compound	space group	case	functional	ionization energy [eV]	observed
MnBi2Te4	-	free-standing 2D crystal	GGA-PBEsol	4.7	-
(001)-oriented scheelite-type ZrGeO4 surface	-	7.9 Å thick film	GGA-PBE	7.5	-
(001)-oriented B1 PbS surface	-	8.9 Å thick film	HSE06@PBE	4.8	PbS (Fm-3m): ionisation energy 5 eV (photoemission threshold)
(110)-oriented 3C-SiC surface	-	6.2 Å thick hydrogen-passivated film	WC	5.1	-
(100)-oriented ordered Na0.5Li0.5C surface	Imm2	8.1 Å thick film	GGA-PBEsol	4.6	-
Ga3P2Sb	Imm2	(010) surface, 18.2 Å film	r²SCAN+rVV10	4.8	-
(11-20)-oriented InAlAsSb surface	P3m1	8.7 Å thick film	GGA-PBEsol	5.1	-
Sb2S3	Pnma	sheet, 2 layers	r²SCAN+D3(BJ)	5.5	-
Ba2SnPbO6	I4/m	(100) surface, 8.9 Å film	PBE0@PBE	7.6	-
(100)-oriented ordered Ga0.2Al0.8P surface	I-4m2	5.8 Å thick film	GGA-PBE	5.6	-
MoTe2	-	sheet	GGA-PBEsol	4.9	-
rock-salt CdS	Fm-3m	(001) surface, 16.2 Å film	HSE06	5.6	CdS (P63mc): ionisation energy 7.21 eV
(001)-oriented AlPO4 surface	P21	9.0 Å thick film	HSE06@PBE	9.2	-
(110)-oriented Sc2AlN3 surface	I4/mmm	11.0 Å thick film	r²SCANh	4.1	-
(11-20)-oriented Cs2O surface	R-3m	4.3 Å thick film	AM05	1.5	-
(110)-oriented rock-salt NaCl surface	-	21.8 Å thick film	PBE+D4	6.3	NaCl (Fm-3m): ionisation energy 9 eV